Simulation summary

According to PW91, trigonal PtCo2Ni [#156] (-2.4% uniaxial strain along [1-100], other dimensions held) has a density of states within about 0.2 eV of the Fermi level of 0.876 states/eV per atom, a mean Fermi velocity of 3.600 10⁵ m/s, a spin polarisation near the Fermi level of -61.91 %, a largest spin moment on one atom of 1.779 μB, an energy relative to the unstrained cell of 9.843 meV/atom and a uniaxial stress, positive in tension of -10.77 GPa.

According to PBEsol, triclinic GST (Ge2Sb2Te5) [#2] has a volume of 29.9 Å³ per atom.

According to PBE, tetragonal CSi7 [#115] has a density of 2.459 g/cm³, a mean distance to the nearest neighbour of 2.227 Å, a lattice constant a of 3.670 Å, a lattice constant c of 10.46 Å and a mean distance from the C site to its 4 nearest neighbours of 2.082 Å.

According to PBE, monoclinic Hg2SSe [#8] has an energy of formation of -0.40 eV per atom.

At the SevenNet-0 (machine-learned potential) level, Li2TaSe2 [P-4m2] (remark: doubtful: the cell is unstable against strain in DFT) shows an elastic constant C11 of 23.33 GPa, an elastic constant C12 of 44.68 GPa, an elastic constant C13 of 18.21 GPa, an elastic constant C33 of 34.12 GPa and an elastic constant C44 of -38.98 GPa.

According to HSE06@PBE, orthorhombic MgGaAlO4 [#74] has a calculated band gap of 5.69 eV.

According to r2SCAN, a two-dimensional (2D) nanosheet of gallium(II) sulfide (GaS) (-0.5% uniaxial strain in its plane, at right angles to a shortest lattice vector) has an ionization potential of 6.54 eV.

At the r²SCAN+D3(BJ) level, monoclinic In8Te2Se3S3 [#8] shows a volume of 30.0 Å³ per atom.

At the r2SCAN level, trigonal In4Al2PSb5 [#156] shows an energy of formation of -0.21 eV per atom.

According to WC, cubic iron (Fe) [#229] (+1.6% biaxial strain in the (001) plane, other dimensions held) has a density of states within about 0.2 eV of the Fermi level of 0.936 states/eV per atom, a mean Fermi velocity of 4.276 10⁵ m/s, a spin polarisation near the Fermi level of 42.55 % and a largest spin moment on one atom of 2.078 μB. Measurements on unstrained Fe (Im-3m) find an ordered moment of 2.2 μB (for Fe, polarized neutron diffraction).

According to HSE06, galena (lead sulfide) [#225] has a calculated smallest direct gap of 0.934 eV. Measurements on PbS (Fm-3m) find a smallest direct gap of 0.41 eV (rocksalt, 300 K).

At the rev-vdW-DF2 level, HfPtS4 [P2/m] shows an energy of formation of -1.02 eV per atom.